Simulation summary

Ca1 Li1 P1 (P-62m) | PBEsol | energy of formation -1.1 eV per atom
ZrCo3B (Pm-3m) | GAM | energy of formation -0.2 eV per atom
Ir1 Rh1 Si1 Zn1 (F-43m) | HSE06 | energy of formation -0.7 eV per atom
C3 Cd1 Mg2 N6 (C2/m) | LDA | energy of formation -0.6 eV per atom
Cs2 Mg1 Te4 Ti1 (I-42m) | TPSS | energy of formation -0.9 eV per atom
GeHgS2 (P-3m1) | PET-OMAD-S (machine-learned potential) | energy of formation -0.2 eV per atom
Hg1 Mg2 O6 Zn3 (P3m1) | LDA | energy of formation -1.9 eV per atom
MoNiAl2 (Fm-3m) | AM05 | energy of formation -0.2 eV per atom
ZnTiO3 (Cmc21) | r2SCAN+rVV10 | energy of formation -2.6 eV per atom [experimental value: ZnTiO3 (R-3): formation enthalpy -309.1 kcal/mol (298 K)]
Bi1 In2 Sb1 (I-42d) | PBEsol | energy of formation 0.0 eV per atom
Mo1 S3 Se1 Ta1 (P3m1) | LDA | energy of formation -1.0 eV per atom
Ba3SrAu2O4Br2 (Cm) | r²SCAN | energy of formation -2.2 eV per atom
manganese antimonate (P-31m) | SCAN (remark: doubtful: it includes the strain energy of another functional's geometry) | energy of formation -1.7 eV per atom
Ba2 O6 Ti1 Zr1 (Fm-3m) | PBEsol | energy of formation -3.3 eV per atom
Ag2 S3 (Fdd2) | PBEsol | energy of formation 0.0 eV per atom
Nb6 Ta1 Ti1 (Amm2) | SevenNet-0 (machine-learned potential) | energy of formation 0.0 eV per atom
Pd5SnSi (P4/mmm) | r²SCAN | energy of formation -0.6 eV per atom
Cd1 Pb3 S4 (R-3m) | HSE06 | energy of formation -0.6 eV per atom
B1 Cl2 O3 Rb1 Zn2 (R32) | HSE06 | energy of formation -2.0 eV per atom
S8 Sn1 V2 W1 (Pmm2) | r2SCAN+D3(BJ) | energy of formation -0.8 eV per atom
MgCd3S2Se2 (R3m) | r²SCAN | energy of formation -1.0 eV per atom
Ag1 Pt3 Ru2 (P4/mmm) | MACE-MPA-0 (machine-learned potential) | energy of formation 0.0 eV per atom
NaCl-type gallium nitride | vdW-DF3-opt1 | energy of formation -0.2 eV per atom [experimental value: GaN (P63mc): formation enthalpy -37.7 kcal/mol (standard heat of formation extracted from N2 equilibrium pressure curve, equilibrium N2 pressure)]
Hf1 Sn2 V2 Zr1 (Cmcm) | r²SCAN | energy of formation -0.3 eV per atom